Within r²SCAN, Al_In near the a-HfO2/a-In3GaZn2O8 interface (3.3 Å deep in a-In3GaZn2O8, measured from interface 1) (remark: one site in one model; one charge is only metastable; the glass itself may hold the carrier; includes a wider rearrangement of the stack; the same calculation in HSE06 missed its lab check) is found to have a +2/0 trap level above the valence band edge of amorphous In3GaZn2O8 of -0.20 eV.